compound, space group, system, functional, remark, calculated electronic band gap [eV]
In5GaTe2Se4, P3m1, +3.6% biaxial strain in the (0001) plane, HSE06@PBE, doubtful: the gap is so narrow that the bands may be crossed or inverted, 0.14